Simulation summary

| crystal | symmetry | theory | result |
|---|---|---|---|
| AlPS4 | I222 | r²SCAN+rVV10 | first moment of the normalized aluminum partial phonon density of states 325 cm⁻¹; first moment of the normalized phosphorus partial phonon density of states 410 cm⁻¹; first moment of the normalized sulfur partial phonon density of states 252 cm⁻¹ |
| Y2In | P63/mmc | DFT (r2SCAN) | first moment of the normalized yttrium partial phonon density of states 113 cm⁻¹; first moment of the normalized indium partial phonon density of states 98 cm⁻¹ |
| Ba2Sc2O5 | Ima2 | DFT (r2SCAN) | first moment of the normalized barium partial phonon density of states 109 cm⁻¹; first moment of the normalized scandium partial phonon density of states 290 cm⁻¹; first moment of the normalized oxygen partial phonon density of states 354 cm⁻¹ |
| Y5Ir2O12 | C2/m | DFT (r2SCAN) | average phonon wavenumber 334 cm⁻¹; Debye temperature ΘD based on the mean phonon frequency ⟨ω⟩ 642 K; largest gap in the phonon spectrum 0 cm⁻¹; ZPVE 62.2 meV/atom; specific heat capacity at constant volume cV (T = 298 K) 0.366 J/g·K |
| Cs2GaSb2 | Pnma | r²SCAN+rVV10 | first moment of the normalized cesium partial phonon density of states 51 cm⁻¹; first moment of the normalized gallium partial phonon density of states 154 cm⁻¹; first moment of the normalized antimony partial phonon density of states 97 cm⁻¹ |
| tetragonal SrCuO2 | - | DFT (r2SCAN) | average phonon wavenumber 264 cm⁻¹; Debye temperature ΘD based on the mean phonon frequency ⟨ω⟩ 507 K; largest gap in the phonon spectrum 0 cm⁻¹; ZPVE 49.2 meV/atom; specific heat capacity at constant volume cV (T = 298 K) 0.468 J/g·K |
| InGeS3 | P-31m | r²SCAN+rVV10 | first moment of the normalized indium partial phonon density of states 111 cm⁻¹; first moment of the normalized germanium partial phonon density of states 217 cm⁻¹; first moment of the normalized sulfur partial phonon density of states 245 cm⁻¹ |
| BaNi3FeO8 | C2/m | r²SCAN+U | first moment of the normalized barium partial phonon density of states 85 cm⁻¹; first moment of the normalized nickel partial phonon density of states 345 cm⁻¹; first moment of the normalized iron partial phonon density of states 248 cm⁻¹; first moment of the normalized oxygen partial phonon density of states 474 cm⁻¹ |
| Bi2Ga2Al2O9 | Pbam | DFT (r2SCAN) | first moment of the normalized bismuth partial phonon density of states 113 cm⁻¹; first moment of the normalized gallium partial phonon density of states 241 cm⁻¹; first moment of the normalized aluminum partial phonon density of states 466 cm⁻¹; first moment of the normalized oxygen partial phonon density of states 458 cm⁻¹ |
| PdRuF6 | R-3 | DFT (r2SCAN) | first moment of the normalized palladium partial phonon density of states 156 cm⁻¹; first moment of the normalized ruthenium partial phonon density of states 272 cm⁻¹; first moment of the normalized fluorine partial phonon density of states 312 cm⁻¹ |
| MgHfWO6 | P42nm | DFT (r2SCAN) | first moment of the normalized magnesium partial phonon density of states 306 cm⁻¹; first moment of the normalized hafnium partial phonon density of states 147 cm⁻¹; first moment of the normalized tungsten partial phonon density of states 191 cm⁻¹; first moment of the normalized oxygen partial phonon density of states 462 cm⁻¹ |
| GaGeSe | R-3m | r²SCAN+rVV10 | first moment of the normalized gallium partial phonon density of states 169 cm⁻¹; first moment of the normalized germanium partial phonon density of states 202 cm⁻¹; first moment of the normalized selenium partial phonon density of states 145 cm⁻¹ |
| KFe(SO4)2·H2O | P21/m | r²SCAN+U | first moment of the normalized potassium partial phonon density of states 114 cm⁻¹; first moment of the normalized iron partial phonon density of states 246 cm⁻¹; first moment of the normalized hydrogen partial phonon density of states 1669 cm⁻¹; first moment of the normalized sulfur partial phonon density of states 678 cm⁻¹; first moment of the normalized oxygen partial phonon density of states 496 cm⁻¹ |
| AgCuHgGeSe4 | I-4 | r²SCAN+rVV10 | first moment of the normalized silver partial phonon density of states 78 cm⁻¹; first moment of the normalized copper partial phonon density of states 124 cm⁻¹; first moment of the normalized mercury partial phonon density of states 54 cm⁻¹; first moment of the normalized germanium partial phonon density of states 189 cm⁻¹; first moment of the normalized selenium partial phonon density of states 151 cm⁻¹ |
| CH3NH3AsO2·H2O | P21 | r²SCAN+rVV10 | first moment of the normalized carbon partial phonon density of states 699 cm⁻¹; first moment of the normalized hydrogen partial phonon density of states 1707 cm⁻¹; first moment of the normalized arsenic partial phonon density of states 228 cm⁻¹; first moment of the normalized oxygen partial phonon density of states 388 cm⁻¹; first moment of the normalized nitrogen partial phonon density of states 691 cm⁻¹ |
| SrZnZr2N4 | Cmcm | DFT (r2SCAN) | first moment of the normalized strontium partial phonon density of states 142 cm⁻¹; first moment of the normalized zinc partial phonon density of states 221 cm⁻¹; first moment of the normalized zirconium partial phonon density of states 188 cm⁻¹; first moment of the normalized nitrogen partial phonon density of states 461 cm⁻¹ |
| PbTa4O11 | R32 | DFT (r2SCAN) | first moment of the normalized lead partial phonon density of states 69 cm⁻¹; first moment of the normalized tantalum partial phonon density of states 176 cm⁻¹; first moment of the normalized oxygen partial phonon density of states 453 cm⁻¹ |
| CdZnSe2 | Pmn21 | r²SCAN+rVV10 | first moment of the normalized cadmium partial phonon density of states 103 cm⁻¹; first moment of the normalized zinc partial phonon density of states 141 cm⁻¹; first moment of the normalized selenium partial phonon density of states 155 cm⁻¹ |
| Ir3Ge7-type Mo3Sb7 | - | DFT (r2SCAN) | first moment of the normalized molybdenum partial phonon density of states 192 cm⁻¹; first moment of the normalized antimony partial phonon density of states 117 cm⁻¹ |
| Ba4GeI4 | C2/m | r²SCAN+rVV10 | first moment of the normalized barium partial phonon density of states 78 cm⁻¹; first moment of the normalized germanium partial phonon density of states 117 cm⁻¹; first moment of the normalized iodine partial phonon density of states 61 cm⁻¹ |
| CuScSnS4 | Imma | DFT (r2SCAN) | first moment of the normalized copper partial phonon density of states 113 cm⁻¹; first moment of the normalized scandium partial phonon density of states 204 cm⁻¹; first moment of the normalized tin partial phonon density of states 130 cm⁻¹; first moment of the normalized sulfur partial phonon density of states 249 cm⁻¹ |
| Nd3Au3Sb4 | I-43d | r²SCAN+rVV10 | first moment of the normalized neodymium partial phonon density of states 104 cm⁻¹; first moment of the normalized gold partial phonon density of states 87 cm⁻¹; first moment of the normalized antimony partial phonon density of states 119 cm⁻¹ |
| SrVTeO6 | P312 | DFT (r2SCAN) | first moment of the normalized strontium partial phonon density of states 120 cm⁻¹; first moment of the normalized vanadium partial phonon density of states 314 cm⁻¹; first moment of the normalized tellurium partial phonon density of states 239 cm⁻¹; first moment of the normalized oxygen partial phonon density of states 446 cm⁻¹ |
| RbLa9Ir4O24 | I4/m | DFT (r2SCAN) | average phonon wavenumber 296 cm⁻¹; Debye temperature ΘD based on the mean phonon frequency ⟨ω⟩ 568 K; largest gap in the phonon spectrum 35 cm⁻¹; ZPVE 55.1 meV/atom; specific heat capacity at constant volume cV (T = 298 K) 0.312 J/g·K |
| B19 MoIr | - | DFT (r2SCAN) | first moment of the normalized molybdenum partial phonon density of states 189 cm⁻¹; first moment of the normalized iridium partial phonon density of states 145 cm⁻¹ |
| Heusler ScPd2Al | - | DFT (r2SCAN) | first moment of the normalized scandium partial phonon density of states 222 cm⁻¹; first moment of the normalized palladium partial phonon density of states 95 cm⁻¹; first moment of the normalized aluminum partial phonon density of states 232 cm⁻¹ |
| CoTi2O2(PO4)2 | P21/c | r²SCAN+U | first moment of the normalized cobalt partial phonon density of states 206 cm⁻¹; first moment of the normalized titanium partial phonon density of states 337 cm⁻¹; first moment of the normalized phosphorus partial phonon density of states 648 cm⁻¹; first moment of the normalized oxygen partial phonon density of states 501 cm⁻¹ |
| C7H5CuN3O2 | Pnma | r²SCAN+rVV10 | first moment of the normalized copper partial phonon density of states 199 cm⁻¹; first moment of the normalized carbon partial phonon density of states 864 cm⁻¹; first moment of the normalized oxygen partial phonon density of states 519 cm⁻¹; first moment of the normalized nitrogen partial phonon density of states 647 cm⁻¹; first moment of the normalized hydrogen partial phonon density of states 1665 cm⁻¹ |
| BiMg2ZrO6 | R3 | DFT (r2SCAN) | first moment of the normalized bismuth partial phonon density of states 124 cm⁻¹; first moment of the normalized magnesium partial phonon density of states 318 cm⁻¹; first moment of the normalized zirconium partial phonon density of states 214 cm⁻¹; first moment of the normalized oxygen partial phonon density of states 398 cm⁻¹ |
| YAlTiO5 | Pbam | DFT (r2SCAN) | first moment of the normalized yttrium partial phonon density of states 182 cm⁻¹; first moment of the normalized aluminum partial phonon density of states 424 cm⁻¹; first moment of the normalized titanium partial phonon density of states 366 cm⁻¹; first moment of the normalized oxygen partial phonon density of states 467 cm⁻¹ |
| CrMnAs | P4/nmm | DFT (r2SCAN) | average phonon wavenumber 159 cm⁻¹; Debye temperature ΘD based on the mean phonon frequency ⟨ω⟩ 306 K; largest gap in the phonon spectrum 0 cm⁻¹; ZPVE 29.7 meV/atom; specific heat capacity at constant volume cV (T = 298 K) 0.389 J/g·K |
| K2Bi8Se13 | C2/m | r²SCAN+rVV10 | first moment of the normalized potassium partial phonon density of states 104 cm⁻¹; first moment of the normalized bismuth partial phonon density of states 74 cm⁻¹; first moment of the normalized selenium partial phonon density of states 122 cm⁻¹ |